Simulation summary

We ran SevenNet-l3i5+D3(BJ) (machine-learned potential) on LaBaO2Br in I4mm (on the lattice of LaPbO2Br) and found that its shear modulus (Hill average) is 19.30 GPa, its Young's modulus (Hill average) is 50.96 GPa, its elastic constant C11 is 98.75 GPa, its elastic constant C12 is 48.38 GPa, its elastic constant C13 is 29.03 GPa and its elastic constant C33 is 50.02 GPa. When BaSrScRuO₆ in F4̄3m is calculated with r²SCAN (remark: not the ground state), the shear modulus (Hill average) is 97.73 GPa, the Young's modulus (Hill average) is 244.7 GPa, the elastic constant C11 is 313.9 GPa, the elastic constant C12 is 89.93 GPa, the elastic constant C44 is 89.23 GPa and the largest spin moment on one atom is 1.749 μB. We ran PET-OMAD-S (machine-learned potential) on CsRbCd₂SbAs in Amm2 and found that its shear modulus (Hill average) is 11.72 GPa, its Young's modulus (Hill average) is 29.32 GPa, its highest zone-centre vibration of the computed cell is 155.0 cm⁻¹, its energy relative to the Imm2 order is -2.748 meV/atom, its Poisson's ratio (Hill average) is 0.251 and its longitudinal speed of sound in a polycrystal is 2.525 km/s. We ran GGA-PBEsol on RaP2O6 in P-31m (on the lattice of RaAs2O6) and found that its shear modulus (Hill average) is 56.75 GPa, its Young's modulus (Hill average) is 133.3 GPa, its elastic constant C11 is 195.2 GPa, its elastic constant C12 is 31.46 GPa and its elastic constant C13 is 11.91 GPa. When potassium hexafluoroiridate(V) in R3̄m is calculated with SevenNet-0 (machine-learned potential), the shear modulus (Hill average) is 3.41 GPa, the Young's modulus (Hill average) is 9.57 GPa, the elastic constant C11 is 19.33 GPa, the elastic constant C12 is 16.21 GPa, the elastic constant C13 is 10.79 GPa and the elastic constant C33 is 36.34 GPa. We ran MACE-MPA-0 (machine-learned potential) on Sc₃Tl in Pm3̄m and found that its shear modulus (Hill average) is 41.02 GPa, its Young's modulus (Hill average) is 100.1 GPa, its elastic constant C11 is 99.43 GPa, its elastic constant C12 is 39.87 GPa, its elastic constant C44 is 50.83 GPa and its Poisson's ratio (Hill average) is 0.221. When cubic antiperovskite Ca₃SnO is calculated with SevenNet-0 (machine-learned potential), the shear modulus (Hill average) is 30.51 GPa, the Young's modulus (Hill average) is 76.90 GPa, the elastic constant C11 is 87.36 GPa, the elastic constant C12 is 36.50 GPa, the elastic constant C44 is 34.46 GPa and the Poisson's ratio (Hill average) is 0.260. When Ti₆Ga₂Se in Fm3̄m is calculated with r²SCAN, the shear modulus (Hill average) is 42.34 GPa, the Young's modulus (Hill average) is 112.6 GPa, the elastic constant C11 is 159.9 GPa, the elastic constant C12 is 85.53 GPa and the elastic constant C44 is 46.15 GPa. When Hg₂Cd₄S₂Te₃Se in Cm is calculated with Stillinger-Weber (force field), the shear modulus (Hill average) is 22.45 GPa, the Young's modulus (Hill average) is 58.33 GPa, the Poisson's ratio (Hill average) is 0.299, the longitudinal speed of sound in a polycrystal is 3.493 km/s, the transverse speed of sound in a polycrystal is 1.870 km/s and the elastic Debye temperature is 200.8 K. When Ga₄Al₃PAs₆ in R3m is calculated with SevenNet-0 (machine-learned potential), the shear modulus (Hill average) is 30.42 GPa, the Young's modulus (Hill average) is 79.05 GPa, the elastic constant C11 is 110.8 GPa, the elastic constant C12 is 45.89 GPa, the elastic constant C13 is 40.93 GPa and the elastic constant C33 is 113.6 GPa. When CuGeF₆ in P3̄ is calculated with SevenNet-0 (machine-learned potential), the shear modulus (Hill average) is 19.42 GPa, the Young's modulus (Hill average) is 43.82 GPa, the highest zone-centre vibration of the computed cell is 624.3 cm⁻¹, the energy relative to the R-3 order is 151.1 meV/atom, the Poisson's ratio (Hill average) is 0.129 and the longitudinal speed of sound in a polycrystal is 3.400 km/s. We ran SevenNet-0 (machine-learned potential) on YLuK₂F₈ in P4/mmm and found that its shear modulus (Hill average) is 34.33 GPa, its Young's modulus (Hill average) is 87.51 GPa, its elastic constant C11 is 138.0 GPa, its elastic constant C12 is 52.62 GPa, its elastic constant C13 is 28.57 GPa and its elastic constant C33 is 100.6 GPa. When H₂AlCl₅ in P1 is calculated with SevenNet-l3i5+D3(BJ) (machine-learned potential), the shear modulus (Hill average) is 4.19 GPa, the Young's modulus (Hill average) is 10.30 GPa and the Poisson's ratio (Hill average) is 0.229. We ran SevenNet-l3i5 (machine-learned potential) on Rb₂LaBiS₄ in P2/m and found that its shear modulus (Hill average) is 19.36 GPa, its Young's modulus (Hill average) is 49.43 GPa, its Poisson's ratio (Hill average) is 0.276, its longitudinal speed of sound in a polycrystal is 3.756 km/s, its transverse speed of sound in a polycrystal is 2.088 km/s and its elastic Debye temperature is 222.2 K. When CSi4 in Imm2 is calculated with PET-OMAD-S (machine-learned potential), the shear modulus (Hill average) is 65.35 GPa, the Young's modulus (Hill average) is 163.8 GPa, the Poisson's ratio (Hill average) is 0.253, the Vickers hardness (empirical estimate) is 9.868 GPa, the longitudinal speed of sound in a polycrystal is 8.584 km/s and the transverse speed of sound in a polycrystal is 4.935 km/s. When MgCdZn4O6 in Cm is calculated with MACE-MPA-0 (machine-learned potential), the shear modulus (Hill average) is 34.18 GPa, the Young's modulus (Hill average) is 93.36 GPa, the Poisson's ratio (Hill average) is 0.366, the longitudinal speed of sound in a polycrystal is 5.543 km/s, the transverse speed of sound in a polycrystal is 2.551 km/s and the elastic Debye temperature is 363.7 K. When Ti₄AlPbC₂ in P6̄m2 is calculated with PET-OMat-S (machine-learned potential), the shear modulus (Hill average) is 91.09 GPa, the Young's modulus (Hill average) is 220.5 GPa, the elastic constant C11 is 261.0 GPa, the elastic constant C12 is 71.32 GPa, the elastic constant C13 is 57.59 GPa and the elastic constant C33 is 248.6 GPa. We ran MACE-MPA-0 (machine-learned potential) on HfCuGeSi in P4/nmm and found that its shear modulus (Hill average) is 76.74 GPa, its Young's modulus (Hill average) is 191.0 GPa, its elastic constant C11 is 212.7 GPa, its elastic constant C12 is 91.09 GPa, its elastic constant C13 is 90.11 GPa and its elastic constant C33 is 162.7 GPa. We ran MACE-MPA-0 (machine-learned potential) on CuAg₂N in C2/m and found that its shear modulus (Hill average) is 18.59 GPa, its Young's modulus (Hill average) is 52.32 GPa, its Poisson's ratio (Hill average) is 0.407, its longitudinal speed of sound in a polycrystal is 3.720 km/s, its transverse speed of sound in a polycrystal is 1.471 km/s and its elastic Debye temperature is 205.1 K. When NiZn₂Cu₅ in Pmmm is calculated with PET-OMat-S (machine-learned potential), the shear modulus (Hill average) is 42.35 GPa, the Young's modulus (Hill average) is 115.1 GPa, the Poisson's ratio (Hill average) is 0.358, the longitudinal speed of sound in a polycrystal is 4.712 km/s, the transverse speed of sound in a polycrystal is 2.214 km/s and the elastic Debye temperature is 322.4 K. We ran LDA+U on KNiO₆I in P312 and found that its shear modulus (Hill average) is 32.16 GPa, its Young's modulus (Hill average) is 83.57 GPa, its elastic constant C11 is 178.1 GPa, its elastic constant C12 is 84.36 GPa and its elastic constant C13 is 34.21 GPa. We ran GGA-PBEsol on LaAgO3 in Ama2 and found that its shear modulus (Hill average) is 48.96 GPa, its Young's modulus (Hill average) is 128.1 GPa, its Poisson's ratio (Hill average) is 0.308, its longitudinal speed of sound in a polycrystal is 5.142 km/s and its transverse speed of sound in a polycrystal is 2.707 km/s. When MoPt₅Cu₄ in P4/mmm is calculated with EAM (force field), the shear modulus (Hill average) is 49.55 GPa, the Young's modulus (Hill average) is 137.0 GPa, the elastic constant C11 is 293.1 GPa, the elastic constant C12 is 126.8 GPa, the elastic constant C13 is 176.9 GPa and the elastic constant C33 is 210.7 GPa. When LiNbIrAl in F4̄3m is calculated with optB86b-vdW, the shear modulus (Hill average) is 93.77 GPa, the Young's modulus (Hill average) is 238.7 GPa, the elastic constant C11 is 252.1 GPa, the elastic constant C12 is 136.8 GPa, the elastic constant C44 is 129.9 GPa and the Poisson's ratio (Hill average) is 0.273. We ran MACE-MPA-0 (machine-learned potential) on MnRhPd6 in Fmmm and found that its shear modulus (Hill average) is 56.46 GPa, its Young's modulus (Hill average) is 150.5 GPa, its Poisson's ratio (Hill average) is 0.333, its longitudinal speed of sound in a polycrystal is 4.556 km/s, its transverse speed of sound in a polycrystal is 2.281 km/s and its elastic Debye temperature is 307.3 K. When Co5NiCu in I4mm is calculated with EAM (force field), the shear modulus (Hill average) is 64.92 GPa, the Young's modulus (Hill average) is 172.5 GPa, the elastic constant C11 is 284.2 GPa, the elastic constant C12 is 76.54 GPa, the elastic constant C13 is 144.9 GPa and the elastic constant C33 is 209.9 GPa. We ran GGA-PBEsol on FeRh₄ZnCd₂ in P4/mmm (remark: not the ground state) and found that its shear modulus (Hill average) is 54.87 GPa, its Young's modulus (Hill average) is 149.8 GPa, its elastic constant C11 is 284.1 GPa, its elastic constant C12 is 104.4 GPa, its elastic constant C13 is 167.6 GPa and its elastic constant C33 is 219.9 GPa. We ran rev-vdW-DF2 on boron monosulfide in P3̄m1 and found that its shear modulus (Hill average) is 40.32 GPa, its Young's modulus (Hill average) is 98.16 GPa, its elastic constant C11 is 299.6 GPa, its elastic constant C12 is 37.94 GPa and its elastic constant C13 is 10.26 GPa. When Ba2LaAu in Pmmn is calculated with PET-OMat-S (machine-learned potential), the shear modulus (Hill average) is 7.22 GPa, the Young's modulus (Hill average) is 18.75 GPa, the Poisson's ratio (Hill average) is 0.298, the longitudinal speed of sound in a polycrystal is 2.116 km/s, the transverse speed of sound in a polycrystal is 1.134 km/s and the elastic Debye temperature is 105.9 K. When ZnPtSn in F4̄3m is calculated with MACE-MPA-0 (machine-learned potential), the shear modulus (Hill average) is 16.59 GPa, the Young's modulus (Hill average) is 46.73 GPa, the elastic constant C11 is 98.99 GPa, the elastic constant C12 is 78.56 GPa, the elastic constant C44 is 22.95 GPa and the Poisson's ratio (Hill average) is 0.409. We ran PET-OMat-S (machine-learned potential) on NdZnAl in P6̄2m and found that its shear modulus (Hill average) is 32.10 GPa, its Young's modulus (Hill average) is 82.50 GPa, its elastic constant C11 is 95.03 GPa, its elastic constant C12 is 40.42 GPa, its elastic constant C13 is 53.06 GPa and its elastic constant C33 is 93.68 GPa. When Au₂SnS₂Se in Cmc2₁ is calculated with r²SCAN, the shear modulus (Hill average) is 7.73 GPa, the Young's modulus (Hill average) is 20.02 GPa, the Poisson's ratio (Hill average) is 0.294, the longitudinal speed of sound in a polycrystal is 1.997 km/s and the transverse speed of sound in a polycrystal is 1.078 km/s.